Simulation summary

r²SCAN run on CeHf7O16 (space group #3) finished: net magnetic moment μ = 0.00 μB/atom
G0W0 from r2SCAN run on Pd2Si (space group P-62m) finished: inelastic lifetime τ of 2 eV electrons in the G0W0 approximation = 18.4 fs, electron IMFP at 2 eV (G0W0) = 9.3 nm, electron IMFP at 5 eV (G0W0) = 2.3 nm, G0W0 hole lifetime at 2 eV = 16.9 fs, inelastic mean free path (IMFP) of 2 eV holes from G₀W₀ = 2.0 nm
r²SCAN run on Sr2CeO4 (space group Pbam) finished: formation energy from the elements = -3.33 eV per atom
r²SCAN run on Be4MoO7 (space group P63mc) finished: mass density = 3.72 g cm⁻³, E_hull (compound itself excluded from the hull) = 58 meV/atom, atomization energy per atom = 6.01 eV per atom
PBEsol run on A15 Mo3Ge finished: formation energy from the elements = -0.20 eV per atom [experimental value: formation enthalpy = -21 kJ/mol]
HSE06 run on BaS9 (space group #1) finished: calculated band gap = 2.73 eV
HSE06 run on CdSi7P2 (space group #119) finished: calculated band gap = 0.55 eV
r²SCAN run on LaOS (space group #64) finished: largest eigenvalue of κ_lat (r2SCAN, phonon BTE, T = 300 K) = 7.05 W m-1 K-1